Simulation summary

Compound & Symmetry & System & Theory & Remark & Highest-frequency Γ mode without LO–TO splitting [cm⁻¹] \\
\hline
orthorhombic MnTa$_{3}$ & Cmmm & lattice fixed to that of W$_{3}$Mn & HSE & without LO-TO splitting & 260 \\
tetragonal SnCdS$_{2}$ & P4/mmm & - & optB88-vdW & without LO-TO splitting & 186 \\
NaSe2F2 & C2/m & - & r²SCAN & without LO-TO splitting & 413 \\
cubic Ni$_{7}$Ge & Fm$\bar{3}$m & - & HSE12 & doubtful; without LO-TO splitting & 287 \\
trigonal Zn$_{5}$CdS$_{4}$Se$_{2}$ & P3m1 & - & MACE-MPA-0+D3(BJ) (machine-learned potential) & without LO-TO splitting & 327 \\
trigonal ordered Mg$_{0.5}$Hg$_{0.5}$S & P3m1 & +0.75% strain applied along the [1$\bar{1}$00] axis & HSE & without LO-TO splitting & 359 \\
tetragonal TaMo$_{2}$W & P4/mmm & - & r²SCAN & without LO-TO splitting & 268 \\
orthorhombic MoNb$_{3}$Si$_{2}$Ge$_{2}$ & Pmm2 & - & GGA-PBEsol & without LO-TO splitting & 393 \\
tetragonal MgCs$_{2}$H$_{4}$ & I4/mmm & ε = +1.6% along [100], all other strain components zero & r²SCAN & without LO-TO splitting & 1051 \\
orthorhombic Ni$_{5}$Fe & Cmmm & lattice fixed to that of PdNi$_{5}$ & GGA-PBEsol & without LO-TO splitting & 255 \\
Hf3TaSe6Te2 & P2/m & - & r2SCAN+D3(BJ) & without LO-TO splitting & 233 \\
monoclinic PtSSe & C2/m & under biaxial strain of -1.2% in the (100) plane & rVV10 & without LO-TO splitting & 313 \\
RbAgCl2 & P4/nmm & - & r²SCAN & without LO-TO splitting & 234 \\
tetragonal AlTi$_{2}$Si & P4/mmm & - & MACE-MPA-0 (machine-learned potential) & without LO-TO splitting & 322 \\
rhombohedral RhAcH$_{6}$ & R$\bar{3}$m & - & sX-LDA & without LO-TO splitting & 2040 \\
cubic MnAl (manganese aluminum) & Pm$\bar{3}$m & under biaxial strain of -1% in the (111) plane & DFT-LDA & without LO-TO splitting & 369 \\